Calculated properties

MS2 gives AlGaNP (P3m1) (remark: doubtful: it includes the strain energy of another functional's geometry) a formation energy of -0.56 eV per atom. rVV10 predicts that Hf2TiO6 (P-3m1) (remark: without LO-TO splitting) has a highest zone-center phonon frequency of 561 cm⁻¹. HSE06 hybrid DFT gives the Mo-Al compound MoAl (Pmma) a density of states within about 0.2 eV of the Fermi level of 0.461 states/eV per atom and a mean Fermi velocity of 5.554 10⁵ m/s. DFT (PBEsol) predicts that AlScCO (P6$_3$mc) (uniaxial [1$\bar{1}$00] strain of +1.6%) (remark: without LO-TO splitting) has a highest zone-center phonon frequency of 800 cm⁻¹.